Simulation summary

When a Re substitutional on Al (ReAl) in corundum (aluminium oxide) (+1 charge state with 3 unpaired e⁻) is calculated with r2SCAN, the on-site force constant of Re (softest direction) is 39.4 eV/Å², the on-site force constant of Re (intermediate direction) is 44.9 eV/Å² and the on-site force constant of Re (stiffest direction) is 44.9 eV/Å².

We ran transition-state theory on rev-vdW-DF2//r2SCAN+rVV10 on the reaction Ru(tmm)(CO)3 → Ru(tmm)(CO)2* + CO (Ru(tmm)(CO)3 = tricarbonyl(trimethylenemethane)ruthenium) at a full inhibitor layer of bis(dimethylamino)dimethylsilane (bound by SiMe2(NMe2)2 + H* → SiC4H12N* + C2H7N; 1.7 per nm²), less one molecule per cell, on amorphous HfO2 with 6.7 OH per 100 Å² of surface (lateral cell area 1.19 nm², under 10 Pa of gas) (remark: not checked against measurements; one patch of a glass that a learned potential made; with estimated vibrations) and found that its Arrhenius activation energy of desorption of the gaseous product (250 °C) is 0.40 eV and its log10 of the rate constant of desorption of the gaseous product in s⁻¹ (250 °C) is 10.1.

When HfCl4 adsorbed on a full inhibitor layer of aniline (bound by aniline → C6H6N* + ½ H2; 1.9 per nm²), less one molecule per cell, on bare Ru(0001) surface (1.57 nm² periodic slab model) is calculated with r2SCAN+rVV10, the shortest distance from the molecule's Cl to the surface's Ru is 2.49 Å, the shortest distance from the molecule's Hf to an inhibitor's N is 2.18 Å, the shortest distance from the molecule's Hf to the surface's Ru is 2.62 Å, the height of the precursor's Hf above the undisturbed layer's top heavy atom is 0.2 Å and the net Bader charge of the adsorbed molecule is -0.28 e.

We ran r2SCAN on the intrinsic stacking fault on (111) in cubic boron nitride [F-43m] (n = 2×10²⁰ cm⁻³) (remark: not checked against measurements) and found that its fault energy is 217 mJ/m².

We ran transition-state theory on optB88-vdW//r2SCAN+rVV10 on the reaction OH* + MeSH → SMe* + H2O (MeSH = methanethiol) on amorphous SiO2 with 4.1 OH per 100 Å² of surface (lateral cell area 1.45 nm², under 10 Pa of gas) (remark: r2SCAN+rVV10 missed its lab check on sticking probabilities; one patch of a glass that a learned potential made; the adsorbed and transition states count from slightly different forms of the surface; the reference surface relaxed to a lower form; the slab has a lower form) and found that its log10 of the net rate per site in s⁻¹, ignoring competing reactions (150 °C) is -13.1, its log10 of the net rate per site in s⁻¹, ignoring competing reactions (250 °C) is -10.7, its log10 of the net rate per site in s⁻¹, ignoring competing reactions (350 °C) is -9.0 and its log10 of the net rate per site in s⁻¹, ignoring competing reactions (450 °C) is -7.8.

When Mo-doped t-ZrO2 (P42/nmc) with 6.25% of cation sites substituted and 3.12% of cation sites vacant for charge compensation (fully relaxed, single Zr29Mo2O64 SQS) is calculated with r2SCAN+rVV10 (remark: not checked against measurements; the tetragonal cell is distorted, and is tetragonal only on average), the Hill bulk modulus is 172 GPa and the Hill shear modulus is 62 GPa.

We ran DLPNO-CCSD(T)/CBS//B3LYP-D4 plus ωB97M-V/SMD solvation on Si–Si bond rupture in aqueous medium with F⁻ as the etching species (silicon represented by the cluster Si(OH)3–SiH3) (3 added explicit waters, c(etchant) = 1 mol/L, along the associative path) (remark: this method missed its lab check; the change with temperature is unreliable) and found that its log10 of the Eyring rate per bond in s⁻¹ (80 °C, 1 mol/L of etchant) is 3.0.

When cleavage of bromine from surface-bound NbBr5, with NbBr4 and Br both staying adsorbed, on NbSi2(10-12) terminated by silicon is calculated with r2SCAN+rVV10//rev-vdW-DF2 (remark: this method puts whole depositions too far uphill), the reaction energy (each species adsorbed separately) is -1.09 eV.